r²SCAN, from the optical spectrum run on intermetallic MgHgIn (P4mm, #99) finished: conduction-electron plasma energy = 7.81 eV
r²SCAN+rVV10, from the optical spectrum run on strontium antimonide (SrSb3) (Pm-3m, #221), wavelength: 513, thickness: 10 finished: conduction-electron plasma energy = 7.15 eV
r²SCAN, from the optical spectrum run on lithium indium iodide (LiInI) (P-1, #2), wavelength: 633, thickness: 10 finished: conduction-electron plasma energy = 4.97 eV
r²SCAN, from the optical spectrum run on calcium tungsten oxide (CaW2O6) (Pmn2_1, #31) finished: conduction-electron plasma energy = 5.27 eV
PBEsol, from the optical spectrum run on Ti2AlC MAX phase (P63/mmc), wavelength: 800, thickness: 10 finished: conduction-electron plasma energy = 3.82 eV
r²SCAN, from the optical spectrum run on intermetallic TiTa7 (I4/mmm, #139), wavelength: 633, thickness: 10 finished: conduction-electron plasma energy = 6.05 eV
r²SCAN+rVV10, from the optical spectrum run on InBN (Pca21) finished: conduction-electron plasma energy = 6.34 eV
r²SCAN, from the optical spectrum run on intermetallic ScCd3 (P6_3/mmc, #194) finished: conduction-electron plasma energy = 4.47 eV
r²SCAN, from the optical spectrum run on tantalum telluride (Ta2Te3) (C2/m, #12) finished: conduction-electron plasma energy = 1.73 eV
r²SCAN, from the optical spectrum run on calcium hafnium sulfide (CaHf2S4) (P2/m, #10) finished: conduction-electron plasma energy = 4.13 eV
r²SCAN+rVV10, from the optical spectrum run on Sc2PCl2 (R-3m, #166) finished: conduction-electron plasma energy = 3.43 eV
r²SCAN, from the optical spectrum run on lithium nickel germanide (LiNiGe2) (Pbam, #55), wavelength: 800, thickness: 10 finished: conduction-electron plasma energy = 2.79 eV
PBEsol, from the optical spectrum run on intermetallic BaCaHg (I4mm, #107), wavelength: 532, thickness: 10 finished: conduction-electron plasma energy = 3.60 eV
r²SCAN, from the optical spectrum run on YNiAl4Ge2 (R-3m), wavelength: 633, thickness: 10 finished: conduction-electron plasma energy = 3.47 eV
r²SCAN, from the optical spectrum run on intermetallic CaMgPd (Pnma, #62) finished: conduction-electron plasma energy = 4.56 eV
r²SCAN, from the optical spectrum run on palladium silver selenide (Pd5AgSe) (P4/mmm, #123) finished: conduction-electron plasma energy = 4.60 eV
r²SCAN+rVV10, from the optical spectrum run on full-Heusler SnNi2Lu finished: conduction-electron plasma energy = 4.07 eV
r²SCAN, from the optical spectrum run on intermetallic Li2Mg2In (R3m, #160) finished: conduction-electron plasma energy = 5.63 eV
r²SCAN, from the optical spectrum run on intermetallic Hf2Tc3Ir (P6_3/mmc, #194) finished: conduction-electron plasma energy = 4.17 eV
r²SCAN+rVV10, from the optical spectrum run on barium platinum phosphide (BaPt2P2) (P4/mmm, #123) finished: conduction-electron plasma energy = 4.37 eV
PBE, from the optical spectrum run on intermetallic YPt2Al2 (I4/mmm, #139), wavelength: 633, thickness: 10 finished: conduction-electron plasma energy = 6.02 eV
r²SCAN, from the optical spectrum run on NbC (niobium carbide) (P6_3/mmc, #194) finished: conduction-electron plasma energy = 3.93 eV
PBEsol, from the optical spectrum run on intermetallic PdZn2Al (F-43m, #216), wavelength: 633, thickness: 10 finished: conduction-electron plasma energy = 7.80 eV
r²SCAN+rVV10, from the optical spectrum run on actinium telluride (AcTe3) (Cmcm, #63) finished: conduction-electron plasma energy = 5.71 eV